Calculated properties

When Cd substituting for Rh (site 1 of 2) in NbRh (Pmma) (1 in 12) is calculated with DFT-HSE06, the average DOS within approximately ±0.4 eV of the Fermi level is 0.677 states/eV per atom.